crystal & space group & system & functional & remark & result \\
\hline
otherwise H-passivated (110) surface of Si & - & band of the Si-H stretch of SiH bonded to three Si (2 modes per cell) at the reacting site before the step Cl* + H* → HCl(g) (at two bonded surface atoms (Si-Cl and Ge-H)), 1.3 nm² per periodic cell & DFT (PBEsol) & - & harmonic wavenumber (intensity-weighted mean) 2106 cm-1 \\
solid In(C5H7O3)3 (C5H7O3 has SMILES COC(=O)C=C(C)[O-]) & - & molecular crystal, space group P$\bar{1}$, Z = 2 in the primitive cell, hypothetical structure based on the Al analogue & r²SCAN+rVV10//rev-vdW-DF2 & the same calculation in rev-vdW-DF2 missed its lab check on differences between like compounds & static sublimation energy (no vibrations) 149.5 kJ/mol; sublimation enthalpy at 298 K (estimated as the static energy minus 2RT) 144.6 kJ/mol \\
polar orthorhombic (Pca21) HfO2 with Ti on 6.25% of the cation sites & - & clamped to the polar phase's (111) plane at +3% biaxial strain, in its own lowest orientation, one quasi-random Hf30Ti2O64 cell & r²SCAN+rVV10 & - & effective coordination number of Ti 5.5; mean bond length of Ti 1.979 Å; effective coordination number of Hf 6.4; mean bond length of Hf 2.130 Å; effective coordination number of O 3.2; mean bond length of O 2.120 Å \\
freestanding (001)-oriented HfO$_2$ thin film 4 cation layers thick, cut from the ferroelectric orthorhombic Pca2_1 phase & - & P ∥ c, F⁻(ads) on the P+ face and substitutional F_O on the P− face, 1 of each per 26 Å² cell & r²SCAN+rVV10 & not checked against measurements & mean cation Bader charge in cation layer 1 (counted from the polarization's positive face) 2.63 e; mean cation Bader charge in cation layer 2 (counted from the polarization's positive face) 2.66 e; mean cation Bader charge in cation layer 3 (counted from the polarization's positive face) 2.66 e; mean cation Bader charge in cation layer 4 (counted from the polarization's positive face) 2.64 e \\
zinc-blende SiGe & F-43m & P on Si's site, an ordered alloy, in its lowest form at each charge & hybrid DFT (HSE06) & the same atoms are lower as another defect; not checked against measurements & isotropic principal value of the elastic dipole (positive if it expands the crystal) (charge +1, Fermi level at the valence band top) -0.5 eV \\
β-Si3N4 & P63/m & O on N's site next to interstitial O, in its lowest form at each charge & hybrid DFT (HSE06) & not checked against measurements & relaxation volume (charge -3, Fermi level at the valence band top) 5.3 Å³; relaxation volume (charge -3, Fermi level at the conduction band bottom) -1.4 Å³; slope of the formation energy with tensile biaxial strain in the (001) plane (charge -3, Fermi level at the valence band top) -180 meV/%; slope of the formation energy with tensile strain under uniaxial stress along [100] (charge -3, Fermi level at the valence band top, minimum over orientations) -131 meV/%; slope of the formation energy with tensile strain under uniaxial stress along [100] (charge -3, Fermi level at the valence band top, maximum over orientations) 60 meV/% \\
amorphous InGaO_x (In/Ga = 3/1) & - & O atom (bonded to 4 In; 4.00 Å from the defect) at interstitial H (charge +1; as a hydroxyl; nearest metals In at 2.6 Å, In at 2.6 Å, Ga at 2.8 Å, In at 2.8 Å and In at 3.2 Å) & DFT (r2SCAN) & not checked against measurements; a learned potential made the glass; includes a lasting rearrangement of the glass; without the cell's charged background, about 0.2 eV higher per unit of positive charge; with the core hole its sign may differ & initial-state O 1s binding-energy shift (relative to its element's mean in the defect-free film) -0.02 eV; initial-state O 1s binding-energy shift (relative to the same atom without the defect) 0.07 eV \\
amorphous InGaZnO$_4$ quenched at 270 K/ps & - & In atom (bonded to 5 O; to 6 O without the defect; 2.29 Å from the defect) at an O vacancy (charge 0; the missing O was bonded to 2 In and 1 Zn; nearest metals Zn at 1.7 Å, In at 1.8 Å, In at 2.3 Å, Ga at 3.2 Å and Ga at 3.2 Å) & DFT (r2SCAN) & such values missed their lab check, which had only other elements; a learned potential made the glass & quadrupole coupling C_Q of ¹¹⁵In 198 MHz; field-gradient asymmetry η 0.43 \\
O vacancy in amorphous In–Ga–O with a cation ratio In:Ga of 1:2 & - & 180-atom model no. 7, E$_F$ = E$_{CBM}$, chemical potential from ½O$_2$ & DD-PBE0 & a learned potential made the glass; not checked against measurements & formation energy at the most stable site (charge +2) 2.80 eV; formation energy at the most stable site (charge 0) 2.47 eV \\
interstitial O$_2$ molecule in 3:1:1 amorphous In-Ga-Zn oxide (ratio In:Ga:Zn) & - & at the edge of a void, where it stays an S = 1 O$_2$ molecule at net charge 0, neither O attached to a metal atom & HISS & a learned potential made the glass; not checked against measurements, and a related check on crystals missed; one site in one model; includes a lasting rearrangement of the glass & transition level below conduction band (0/-2) 0.81 eV; transition level below conduction band (0/-1) 0.79 eV; transition level below conduction band (-1/-2) 0.84 eV \\
dicobalt hexacarbonyl tert-butylacetylene adsorbed on fluorinated β-Ga2O3(010), with 2.9 terminal F and 8.7 bridging F per nm² & - & molecular adsorption, coverage 0.73 nm⁻² & r²SCAN+rVV10 & not checked against measurements; the surface is metastable, as it has a lower form & adsorption energy (negative if bound) -1.53 eV \\
gas-phase reaction Si(CH3)3(N(C(CH3)(NCH3))(CH3)) → HMe-amd + Si(CH2)(CH3)2 & - & HMe-amd: N,N'-dimethylacetamidine & transition-state theory on CCSD(T)//PBE0-D3(BJ) with Lindemann falloff & the same calculation in ωB97M-V missed its lab check on main-group rates & log10 of the rate constant in s⁻¹ (300 °C, in 100 Pa of N2) -11.7 \\
clean (111) surface of copper & - & reaction RuO4 → RuO4* (between the inhibitors) at a full inhibitor layer of 1,2,4-triazole (bound by triazole → C2H2N3* + ½ H2; 5.4 per nm²), in-plane cell area 1.48 nm² & r²SCAN+rVV10 & not checked against measurements; a structure isn't fully relaxed; the inhibitors move aside, over an unknown barrier & reaction energy (from the separated reactants to the adsorbed products) -2.31 eV \\
amorphous GaZnO_x (Ga/Zn = 1/1) & - & Ga atom (bonded to 4 O; 3.72 Å from the defect) at an O vacancy holding one H (charge +1; as H on metal; the missing O was bonded to 2 Ga and 1 Zn; nearest metals Zn at 1.9 Å, Ga at 2.1 Å, Ga at 2.2 Å, Ga at 3.2 Å and Zn at 3.2 Å) & HSE06 on r²SCAN geometries & such values missed their lab check; a learned potential made the glass & quadrupole coupling C_Q of ⁷¹Ga 15.3 MHz \\
α-cristobalite SiO2(101) with 4.9 Si-CH3 per nm² & - & etch step (*O)3Si(CH3) + H2O(g) → (*O)2Si(CH3)(OH) + *OH (H2O breaking the Si-O back bond), 1.63 nm² cell & r²SCAN+rVV10 & - & change in the cell's outward dipole (with the products adsorbed, from the surface before the step) 0.22 e Å \\
gaseous BH2(OMe) & - & name: methoxyborane & ωB97M-V without VV10//ωB97X-D3(BJ) & - & dipole moment 1.66 D \\
HfZrO$_4$ (hafnium zirconium oxide) & Pc, no. 7 & yttrium-on-hafnium substitution (YHf), total spin moment of 2 μB in the +1 charge state and 1 μB in the 0 charge state, with a metastable structure in the 0 charge state & DFT (r2SCAN) & the same atoms are lower as another defect; one charge would lose its carrier to a band; from an extrapolated curve; such values missed their lab check & relaxation energy (charge +1, from the geometry of charge 0) 0.60 eV; Huang Rhys factor (charge +1, from the geometry of charge 0) 17 \\
H-transfer step HCOOH(ad) + hfac(ad) → HCOO(ad) + hfacH(ad) on the (111) facet of Rh & - & Hhfac: hexafluoroacetylacetone (enol), hfac: hexafluoroacetylacetonate & rev-vdW-DF2 & not checked against measurements & reaction energy (each species adsorbed separately) -0.55 eV \\
solid Tl(Me)3 & - & molecular crystal, space group P-1 & rev-vdW-DF2 & this method missed its lab check on differences between like compounds; probably too high, as the crystal has no thermal expansion or disorder & sublimation entropy at 298 K and 1 bar 183 J/(mol K) \\
Ru & P6$_3$/mmc, no. 194 & Be substituting for Ru at the I1 intrinsic stacking fault on (0001) & PBEsol on r²SCAN geometries & not checked against measurements; the reference site may not be converged & segregation energy (on the site nearest the fault plane, negative if bound) -0.129 eV; segregation energy (on the lowest site near the fault, negative if bound) -0.162 eV \\
CuSe$_2$ (copper selenide) & Pa$\bar{3}$, no. 205 & r2SCAN-relaxed structure & hybrid DFT (HSE06) & - & product ρλ of resistivity and mean free path (constant mean free path) 15.2 ×10⁻¹⁶ Ω m² \\
bare Mo(110) & - & surface Mo atom (bonded to H and 10 Mo, and to Si of the adsorbate; 0.1 Å above the adsorbate-free surface's top heavy atom; one of 2 alike) beside reacted SiH2I2 (split into Si (on Mo), 2 × H (on Mo) and 2 × I (on Mo)), coverage 0.89 per nm² & r²SCAN+rVV10 & other products may be lower & bond length Mo-H 2.01 Å; shortest bond length Mo-Mo 2.68 Å; longest bond length Mo-Mo 3.29 Å; bond length Mo-Si (to the adsorbate) 2.43 Å \\
the gas-phase ligand exchange TiCl4 + Al(N(CH3)2)3 → Ti(N(CH3)2)Cl3 + Al(N(CH3)2)2Cl & - & - & ωB97X-D3(BJ) & - & Ti-N distance (new bond in the first product) 1.81 Å; Ti-N Mayer bond order (new bond in the first product) 1.24; Hirshfeld charge on the Ti in the first product 0.43 e; Al-Cl distance (new bond in the second product) 2.10 Å; Al-Cl Mayer bond order (new bond in the second product) 1.13; Hirshfeld charge on the Al in the second product 0.57 e \\
clean (110) surface of tungsten & - & reaction Mo(PhEt)2 → C16H19Mo* + H* (by C-H scission; Mo(PhEt)2 = bis(ethylbenzene)molybdenum) at a full inhibitor layer of butanethiol (bound by BuSH → C4H9* + S* + ½ H2; 2.7 per nm²), in-plane cell area 1.48 nm² & rev-vdW-DF2//r²SCAN+rVV10 & not checked against measurements; a structure isn't fully relaxed; an unconfirmed saddle; the inhibitors move aside, over an unknown barrier & transition-state energy (relative to the separated reactants) 0.66 eV; shift of the transition-state energy by the inhibitor (inhibited less uninhibited surface, each at its best site) 3.90 eV \\